Q: What does r2SCAN+rVV10 give for a K interstitial (K(i)) in 2H-MoSe2?
A: The shortest K–Se bond length, q = +1 is 2.75 Å.